Calculated properties

a-InGaZnO4 model prepared by cooling at 270 K/ps, O atom (bonded to 1 In, 1 Ga and 1 Zn; 1.98 Å from the defect) at interstitial H (charge +1; as a hydroxyl; nearest metals Zn at 2.3 Å, In at 2.5 Å, Zn at 2.8 Å, In at 2.9 Å and Zn at 3.1 Å) by r2SCAN (remark: such values missed their lab check; a learned potential made the glass) → oxygen-17 quadrupolar coupling C_Q 4.82 MHz, quadrupole asymmetry parameter η 0.29